## RbCdIrBr4Cl2 (#5)
LDA results
enthalpy of formation: -1.11 eV/atom

## ordered RbTa0.5Nb0.5O3 (#44)
LDA results
remark: doubtful: it includes the strain energy of another functional's geometry
enthalpy of formation: -2.90 eV/atom

## ordered Hg0.5Zn0.5Se (#122)
GAM results
enthalpy of formation: -0.30 eV/atom

## Zr-Ni-Ga compound Zr2Ni2Ga (#65)
r²SCAN results
enthalpy of formation: -0.56 eV/atom

## lithium silver bismuth bromide Li2AgBiBr6 (#146)
PET-MAD-S 1.6+D3(BJ) (machine-learned potential) results
enthalpy of formation: -1.28 eV/atom

## YGaCO (#166)
LDA results
enthalpy of formation: -1.49 eV/atom

## MgZnSb2O7 (C2)
LDA results
enthalpy of formation: -1.70 eV/atom

## Al3GaN2AsP (#8)
r²SCAN results
enthalpy of formation: -0.66 eV/atom

## Ta2MoW5 (P-4m2)
GGA-PBEsol results
enthalpy of formation: -0.10 eV/atom

## zinc hafnium fluoride ZnHfF6 (#148)
r²SCAN+D3(BJ) results
enthalpy of formation: -3.50 eV/atom

## ordered Hf0.5Zr0.5Ta0.5Nb0.5Ge (#15)
GGA-PBEsol results
enthalpy of formation: -0.69 eV/atom

## Hf-Pd-Pt compound Hf2Pd3Pt3 (#69)
rSCAN results
remark: doubtful: it includes the strain energy of another functional's geometry
enthalpy of formation: -1.05 eV/atom

## ordered SnSe1.5Te0.5 (#156)
vdW-DF-cx results
enthalpy of formation: -0.30 eV/atom

## tetragonal LiBO2
LDA results
remark: doubtful: it includes the strain energy of another functional's geometry
enthalpy of formation: -2.77 eV/atom
experiment: LiBO2 (P21/c): formation enthalpy -1032.2 kJ/mol (298.15 K)

## MoVSe4 (P-6m2)
SevenNet-l3i5 (machine-learned potential) results
remark: doubtful: it includes the strain energy of another functional's geometry
enthalpy of formation: -0.70 eV/atom

## tantalum niobium platinum sulfide Ta2NbPtS8 (#25)
TM results
remark: doubtful: it includes the strain energy of another functional's geometry
enthalpy of formation: -0.89 eV/atom

## zirconium tungsten nitride Zr2WN3 (#164)
PET-OMat-S (machine-learned potential) results
enthalpy of formation: -1.18 eV/atom

## strontium lanthanum palladium antimonide SrLaPd2Sb2 (#164)
GGA-PBEsol results
enthalpy of formation: -1.03 eV/atom

## Ta2NbC2Si (I4mm)
vdW-DF3-opt2 results
enthalpy of formation: -0.37 eV/atom

## Mo3AsP2 (P-62c)
r²SCAN results
enthalpy of formation: -0.55 eV/atom

## In5Br3I2 (C2/m)
OFR2 results
remark: doubtful: it includes the strain energy of another functional's geometry
enthalpy of formation: -0.69 eV/atom

## stannite-type Cu2ZnSiTe4
optB88-vdW results
enthalpy of formation: -0.13 eV/atom

## ordered GaP0.2As0.2Sb0.6 (#160)
GGA-PBEsol results
enthalpy of formation: -0.16 eV/atom

## SrTaO3 (Imma)
r²SCAN+rVV10 results
enthalpy of formation: -3.19 eV/atom

## Ta-Pt-Al compound TaPtAl (#74)
r²SCAN+rVV10 results
enthalpy of formation: -0.73 eV/atom

## ordered GaSe0.5S0.5 (#160)
PBEsol+D3 results
enthalpy of formation: -0.67 eV/atom

## ordered Ta0.25Nb0.75Mo (#25)
PET-OMAD-S (machine-learned potential) results
enthalpy of formation: 0.04 eV/atom

## Pt-Rh-Al compound Pt2RhAl (#123)
GGA-PBEsol results
enthalpy of formation: -0.64 eV/atom

## InGa3As4 (Pm)
r²SCAN results
enthalpy of formation: -0.41 eV/atom

## V-Ru compound V2Ru3 (#139)
r²SCAN-L results
remark: doubtful: it includes the strain energy of another functional's geometry
enthalpy of formation: -0.20 eV/atom

## Ba-Mg-Pd-Ag compound BaMgPd2Ag2 (#164)
GGA-PBEsol results
enthalpy of formation: -0.27 eV/atom

## ordered In0.25Al0.75As0.25Sb0.75 (#160)
r²SCAN+rVV10 results
enthalpy of formation: -0.28 eV/atom